Calculated properties

## gaseous Ga(PH3)⁻, anion of: (phosphine)gallium
ωB97M-V//ωB97X-D3(BJ) results
ground state multiplicity M: 3